Formula	Case	Theory	Remark	Result
OH/H-terminated Si(100)-(2×1) (one of each per dimer, all OH on the same side of the dimer row)	reaction O-H* + ZrCp(NMe2)3 → O-Zr(C5H5)(NMe2)2* + HNMe2 (first ligand exchange), 1.18 nm² cell	RPBE//r²SCAN+rVV10	r2SCAN+rVV10 missed its lab check on barriers; a barrierless path may exist; the saddle may be that of another motion	activation barrier from an intermediate 0.25 eV; saddle-point energy relative to the reactant asymptote 0.59 eV; backward barrier, taken as the largest minimum-to-saddle rise 0.06 eV; effective barrier with desorption included (largest climb from any state to a later one along the reaction path) 0.59 eV
Ge(111):H (1 H per top Ge)	etch step (*Ge)2GeF2 + HF(g) + H2O(g) → (*Ge)GeF3 + *GeH + H2O(g) (HF breaking the Ge-Ge back bond, with H2O as the proton's relay; once the site has reacted with 1 HF), 1.25 nm² cell	HSE06-D3(BJ)//r²SCAN+rVV10	r2SCAN+rVV10 missed its lab check on barriers; a lower path may exist	ΔE‡ relative to the adsorbed reactants 2.16 eV; saddle-point energy relative to the separated-reactant asymptote 1.24 eV; reverse barrier from the adsorbed products 1.39 eV
α-cristobalite SiO2(101) with 2.4 OSi(CH3)3 nm⁻² and 2.4 OH nm⁻²	reaction O-H* + ZnEt2 → O-ZnEt* + C2H6 (first ligand exchange), 1.63 nm² cell	RPBE//r²SCAN+rVV10	r2SCAN+rVV10 missed its lab check on barriers	barrier height ΔE‡ referenced to the adsorbed reactant state 1.08 eV; saddle-point energy relative to the reactant asymptote 1.97 eV; reverse barrier from the adsorbed products 2.06 eV; effective barrier with desorption included (largest climb from any state to a later one along the reaction path) 1.97 eV
β-Si3N4(0001) with respective NH2 and NH surface densities of 6.0 and 6.0 nm⁻²	reaction N-H* + SiMe2Cl2 → N-SiMe2Cl* + HCl (first ligand exchange), 1.50 nm² cell	HSE06-D3(BJ)//r²SCAN+rVV10 with a CCSD(T) cluster correction	r2SCAN+rVV10 missed its lab check on barriers	barrier height ΔE‡ referenced to the adsorbed reactant state 0.70 eV; saddle-point energy relative to the reactant asymptote 0.20 eV
TaN(0001) (θ phase), NH-terminated with every next-layer N site filled by NH	reaction N-H* + SiMe3(NMe2) → N-SiMe3* + HNMe2 (first ligand exchange), 0.89 nm² cell	rev-vdW-DF2//r²SCAN+rVV10	r2SCAN+rVV10 missed its lab check on barriers; its electronic state is in doubt	forward reaction barrier from the adsorbed state 2.75 eV; ΔETS with reactants at infinite separation as reference 2.23 eV; reverse barrier from the adsorbed products 2.78 eV; overall reaction barrier, maximum energy rise from any state to a subsequent state, including product desorption 2.75 eV
pristine (1-102) facet of α-Al2O3	etch step CH3F(g) → CH3 (on 1 O) + F (on 1 Al) (CH3F breaking its C-F bond), 1.22 nm² cell	RPBE//r²SCAN+rVV10	not checked against measurements	ΔE‡ relative to the adsorbed reactants 1.66 eV; saddle-point energy relative to the separated-reactant asymptote 1.49 eV; backward barrier 2.44 eV
clean Si(001)-2×1, with its top two layers of Ge	reaction SiH4(g) → SiH3* + H* (dissociative adsorption) at the two atoms of one dimer (bare Ge and bare Ge), 2.36 nm² cell	RPBE//r²SCAN+rVV10	r2SCAN+rVV10 missed its lab check on barriers	forward reaction barrier from the adsorbed state 0.69 eV
bare 4H-SiC(11-20)	etch step CHF3(g) → CF2 (on 1 C and 1 Si) + F (on 1 Si) + H (on 1 C) (CHF3 breaking its C-F bond), 1.07 nm² cell	HSE06-D3(BJ)//r²SCAN+rVV10	not checked against measurements; other bonds change too	intrinsic barrier from the adsorbed state 0.31 eV; saddle-point energy relative to the separated reactants -0.09 eV; barrier height for the reverse reaction 2.99 eV; overall activation energy, taken as the largest climb from any state to a later one 0.31 eV